1. Hg at the Σ5 (210)[001] symmetric tilt grain boundary in fcc Al, one solute atom per 0.89 nm²: DFT (r2SCAN) (remark: this method missed its lab check) segregation energy from a substitutional site in bulk Al (negative if bound) (most stable site) -0.59 eV